HSE06 gives an iron atom occupying a silicon lattice site (FeSi) in sinoite (Si2N2O) (total spin moment of 4 μB in the 0 charge state and 5 μB in the -1 charge state) (remark: such barriers missed their lab check, and real ones can be far lower) a Marcus capture barrier (hole capture at charge -1) of 0.03 eV. optB86b-vdW on r²SCAN geometries gives a manganese atom occupying a rhodium lattice site (MnRh) in AlRh in Pm-3m, cubic (element-rich limits at μi = μi(pure element) or where a vacancy formation energy reaches zero, other compounds neglected) (remark: not checked against measurements) a solution energy (Rh-rich, Mn from bulk Mn) of 1.35 eV and a solution energy (Al-rich, Mn from bulk Mn) of -0.39 eV. RPBE//rev-vdW-DF2 predicts that the reaction CN* → C* + N* on Al/Ru-terminated RuAl(110) (remark: the surface itself rearranges) has an activation barrier from the adsorbed reactant of 1.77 eV. r2SCAN predicts that Hf on Al's site next to Li on Al's site in wurtzite AlN in P63mc (charge -1) (remark: such values missed their lab check, which had only other elements) has an initial-state Al 2p binding-energy shift from the perfect crystal (mean over 2 atoms 2.7 Å from the defect's centre) of -0.59 eV, an initial-state Al 2p binding-energy shift from the perfect crystal (one atom 3.4 Å from the defect's centre) of -0.79 eV, an initial-state Al 2p binding-energy shift from the perfect crystal (one atom 3.6 Å from the defect's centre) of -0.34 eV, an initial-state Al 2p binding-energy shift from the perfect crystal (mean over 2 atoms 4.0 Å from the defect's centre) of -0.84 eV and an initial-state Al 2p binding-energy shift from the perfect crystal (mean over 2 atoms 4.3 Å from the defect's centre) of -0.79 eV. RPBE//rev-vdW-DF2 gives Cl transfer to the surface (MoOCl4* → MoOCl3* + Cl*) on the Si-terminated (112) slab of tetragonal MoSi2 with a preadsorbed H layer of 7.3 atoms nm⁻² (supercell area of 1.24 nm²) (remark: the layer rearranges into a higher form than its reference, and a lower one may exist; the saddle has no imaginary mode on a rigid slab; the surface itself rearranges) an activation barrier from the adsorbed reactant of 0.25 eV. r²SCAN ΔSCF on r²SCAN+rVV10 geometries predicts that a surface Zr atom (bonded to H and 6 O; 1.3 Å below the adsorbate-free surface's top heavy atom) beside the adsorbed product of the step O-Zr(C5H5)(NMe2)2* → O-ZrH(C5H5)(NMe2)* + MeN=CH2 (earlier: ZrCp(NMe2)3 binds at O-H and loses NMe2 as HNMe2) on hydroxylated monoclinic ZrO2(-111), with 4.5 bridging OH per nm² (coverage 0.75 per nm²) (remark: its lab check passed, but had no case like this; its calibration, in a metal, may not carry over; the product may have lower forms; less sure for a transition metal in a compound) has a core-level Zr 3d5/2 binding energy (from the vacuum level of the adsorbate-free surface, calibrated to one measured line) of 186.14 eV. r²SCAN-D4//rev-vdW-DF2 gives solid Ba(C14H23)2(thf) (C14H23 has SMILES CC(C)c1cc(C(C)C)c(C(C)C)[cH-]1) (molecular crystal, space group C2/c, Z = 2 in the primitive cell, hypothetical structure based on the Sr analogue) (remark: the same calculation in rev-vdW-DF2 missed its lab check on differences between like compounds; melting and decomposition are ignored; this method overstates metal-organics' vapor pressures, on average over tenfold) a log10 of the vapor pressure in Pa (25 °C) of -7.0, a log10 of the vapor pressure in Pa (200 °C) of 3.2, a log10 of the vapor pressure in Pa (250 °C) of 4.8, a log10 of the vapor pressure in Pa (300 °C) of 6.2 and a sublimation temperature at a vapor pressure of 1 Torr of 445 K. r2SCAN predicts that InSb (F-43m) with Si on 3.12% of the In sites (4.5×10²⁰ cm⁻³) (periodic array of neutral dopants, at the undoped r2SCAN+rVV10 lattice, no spin-orbit coupling) (remark: the same calculation in HSE06 missed its lab check; the doped cell's gap is inverted) has a calculated change in the band gap on doping (between the host-like band edges) of -0.111 eV. r²SCAN+rVV10 gives zinc- and silicon-codoped wurtzite GaN, with 16.7% and 16.7% of cation sites occupied, respectively ((0001) thin film, +2% epitaxial strain, one Ga32Zn8Si8N48 SQS supercell, lowest unconstrained path found for ferroelectric switching of 48 f.u.) a volume per cation site (at the transition state) of 23.01 Å³, a c/a ratio (at the transition state) of 1.605 and a calculated band gap (at the transition state) of 1.74 eV. r2SCAN gives Si on Ga's site with added H near the interface of Al2O3 on GaN(0001) (0.9 Å into the GaN from its (0001) gallium-face interface with Al2O3 (interface 1)) (remark: one site in one model; a metastable level in HSE06; the passivant doesn't stay bonded at the defect; the same calculation in HSE06 missed its lab check) a transition level above valence band of GaN (+1/0) of 0.64 eV. r2SCAN gives ZnS in P63mc, hexagonal (WZ, [0001] tension, other σij = 0) a Young's modulus (at small strain) of 130 GPa. DD-r²SCAN gives Cu on In's site in zinc-blende InP in F-43m (net spin 1 μB at charge -1 and 0 μB at charge -2) a transition level above valence band (-1/-2) of 0.75 eV and a transition level below conduction band (-1/-2) of 0.73 eV. DD-PBE0 on HSE06 geometries gives the magnesium–vacancy complex (MgTi–VO) in rutile TiO2 in P42/mnm, tetragonal (charge -1, spin 1/2, about C1 symmetry, nucleus: Ti with 6 O at 1.97 to 2.05 Å, with the most spin) a net spin on the atom (in its Voronoi cell) of 0.619 electrons. r2SCAN predicts that an In atom (with a share of the trapped electrons; neighbours O at 2.11, 2.16, 2.23 and 2.54 Å; nearest metal In at 2.87 Å; 1.7 Å from the defect) at an O vacancy (charge 0; the missing O was bonded to 3 In; nearest metals In at 1.7 Å, In at 2.1 Å, In at 3.4 Å, In at 3.6 Å and In at 3.8 Å) in amorphous ternary oxide containing indium and zinc in a mole ratio of 2 to 1 (remark: a learned potential made the glass; it may ionize in a larger cell) has a gain of s electrons in the atom's sphere (relative to the same atom without the defect) of 0.16. r2SCAN predicts that an O atom (bonded to 1 Ga and 3 Zn; 3.35 Å from the defect) at interstitial H (charge +1; as a hydroxyl; nearest metals Zn at 2.4 Å, Zn at 2.6 Å, Ga at 2.6 Å, In at 2.8 Å and Ga at 2.8 Å) in amorphous phase of In-Ga-Zn-O with 1:1:2 cation stoichiometry (remark: such values missed their lab check; a learned potential made the glass) has a quadrupole coupling C_Q of ¹⁷O of -2.92 MHz and a field-gradient asymmetry η of 0.48. rev-vdW-DF2 predicts that the band of the bend of OH bonded to Si (the higher in wavenumber of 2 such; one mode per cell) at the reacting site before the step Al-O-H* + Hf(NMe2)4 → Al-O-Hf(NMe2)3* + HNMe2 (earlier: AlMe3 monomer binds at O-H and loses Me as CH4, then H2O replaces the grafted group's Me with OH, releasing CH4 (twice)) on α-cristobalite SiO2(101) surface with 4.9 single silanol groups per nm² (1.6 nm² surface cell) (remark: not checked against measurements) has an infrared intensity (per cell, field normal to the surface) of 2.7 km/mol. PBE0-D3(BJ)/SMD//B3LYP-D4 predicts that the aqueous Si(OSiH3)F2-OSiH3 + H3PO4 reaction (Si–O cleavage, SiO2 cluster model) (extra explicit waters: 6, etchant: 1 M, mechanism: associative) (remark: this method missed its lab check) has a Gibbs energy of the reactant complex relative to the separated reactants (25 °C) of 31.8 kJ/mol, a Gibbs energy of the first transition state relative to the separated reactants (Si-O forms and 2 H transfers, 25 °C) of 56.0 kJ/mol, a Gibbs energy of the first intermediate relative to the separated reactants (adduct, 25 °C) of 38.3 kJ/mol, a Gibbs energy of the second transition state relative to the separated reactants (3 H transfers, 25 °C) of 60.3 kJ/mol, a Gibbs energy of the second intermediate relative to the separated reactants (adduct, 25 °C) of 64.8 kJ/mol and a Gibbs energy of the third transition state relative to the separated reactants (Si-O breaks, 25 °C) of 69.1 kJ/mol. PBEsol ΔSCF on r²SCAN+rVV10 geometries predicts that a Cl atom (bonded to Ta; Cl-Ta 2.26 Å) of intact adsorbed TaCl5 on bare Ge(100), with buckled dimers (p(2×2)) (coverage 0.78 per nm²) (remark: its lab check passed, but had no case like this; less sure, as electrons probably drifted into a level that the hole pulls down) has a core-level Cl 2p3/2 binding energy (from the vacuum level of the adsorbate-free surface, calibrated to one measured line) of 204.24 eV. harmonic transition-state theory on optB88-vdW//rev-vdW-DF2 gives H2* → 2 H* on Ni/Si-terminated NiSi(111) at 6.9 Cl nm⁻² precoverage (supercell area of 1.16 nm²) (remark: the same calculation in rev-vdW-DF2 missed its lab check on clean surfaces' barriers; DFT didn't follow the whole path) a log10 of the forward rate constant in s⁻¹ (200 °C) of 3.1, a log10 of the forward rate constant in s⁻¹ (300 °C) of 4.4, a log10 of the forward rate constant in s⁻¹ (400 °C) of 5.2 and a log10 of the reaction probability per collision from the gas (300 °C, if the layer doesn't block it) of -7.0. harmonic transition-state theory on rev-vdW-DF2 predicts that the reaction Al(N(CH3)2)(Me-amd)* → Al(Me-amd)* + N(CH3)2* on Al-terminated Ni2Al3(10-11) (Me-amd: N,N'-dimethylacetamidinate) (remark: this method missed its lab check on barriers) has a log10 of the forward rate constant in s⁻¹ (200 °C) of 5.6, a log10 of the forward rate constant in s⁻¹ (300 °C) of 6.7, a log10 of the forward rate constant in s⁻¹ (400 °C) of 7.5 and a log10 of the backward rate constant in s⁻¹ (300 °C, per site at unit coverages) of 5.6. LC-ωPBE-D3(BJ)/SMD//B3LYP-D4 predicts that the aqueous cleavage of the W-O bond of WO2(OH)-OWO2OH (a cluster model of WO3) by HF2⁻ (3 further explicit waters, etchant at 1 mol/L, a path on which the metal first binds the new group) (remark: this method missed its lab check; the change with temperature is unreliable; the metal has fewer neighbors than in many solids, so may react far more easily than its film; the metal may hold too few waters; ωB97M-V's barriers on metals are below measured ones; forms with a further bridge, which can be much lower, were left out) has a log10 of the Eyring rate per bond in s⁻¹ (80 °C, 1 mol/L of etchant) of 5.0. r²SCAN with half a core hole gives an O atom (of a hydroxyl; neighbours Ga at 1.97 Å (which has 5 O), In at 2.15 Å (6 O), Zn at 2.21 Å (5 O); H at 0.997 Å; 1.0 Å from the defect) at interstitial H (charge +1; as a hydroxyl; nearest metals Zn at 2.5 Å, Ga at 2.6 Å, In at 2.6 Å, Ga at 2.8 Å and Ga at 2.8 Å) in amorphous In-Ga-Zn oxide (In:Ga:Zn = 1:4:1) (1 eV broadening, energy scale calibrated to ZnO's measured peak) (remark: not checked against measurements; a learned potential made the glass; includes a lasting rearrangement of the glass) a peak cross-section of the O K-edge absorption (1st of 2 peaks) of 0.46 Mb and a peak cross-section of the O K-edge absorption (2nd of 2 peaks) of 1.67 Mb. r2SCAN gives C on As's site next to interstitial H in cubic BAs in F-43m (charge 0, C3v symmetry, local vibrational mode: the 3rd highest of 9, shared by the defect's H and C, 2-fold degenerate) an isotope shift of the harmonic wavenumber (¹³C in place of ¹²C at the defect's C) of -9.9 cm-1. r²SCAN+rVV10//rev-vdW-DF2 predicts that chd adsorbed on Ru(0001) precovered with 2.5 acac per nm² (1.59 nm² cell, acac: acetylacetonate, chd: 1,3-cyclohexadiene) (remark: the same calculation in rev-vdW-DF2 missed its lab check on clean surfaces; the clean surface's cell may differ in width) has a change in adsorption energy from the clean surface (positive if weaker) of 1.33 eV.